[harmonic transition-state theory on optB88-vdW//rev-vdW-DF2] the reaction HCOOH* → CHOH* + O* on Mo(110) precovered with 1.7 C6H6 per nm², 1.75 nm² cell (remark: the same calculation in rev-vdW-DF2 missed its lab check on clean surfaces' barriers; the barrier may be too high, as the path starts above the reactants' lowest state; any barrier to entering the layer is left out): log10 of the reaction probability per collision from the gas (300 °C, if the layer doesn't block it) = 0.0
[harmonic transition-state theory on RPBE//rev-vdW-DF2] SiH4* dissociation to SiH3* + H* on F/Ru(0001) with 11.8 F atoms/nm², 1.02 nm² cell (remark: the barrier may be too high, as the path starts above the reactants' lowest state; the layer rearranges into a higher form than its reference, and a lower one may exist; a lower path, on which other bonds change too, may exist; the barrier may be too low, as DFT didn't follow the whole path; any barrier to entering the layer is left out): log10 of the reaction probability per collision from the gas (300 °C, if the layer doesn't block it) = -13.8